Calculated properties

Within hybrid DFT (HSE06), interstitial H in a stack of amorphous Al2O3 between W(110) electrodes with 6.2 more O per nm² (3.8 Å inside the electrode from interface 1, 8.8×10¹³ per cm²) (remark: one site in one model; only its sign was checked against measurements) is found to have a shift of the electron barrier (positive if the effective work function rises) of 0.02 eV.
the gas-phase reaction SeF2 + H2O → SeF(OH) + HF was studied in r²SCAN-D4//PBE0-D3(BJ) (remark: not checked against measurements), where its reaction enthalpy at 298 K equals -17.2 kJ/mol.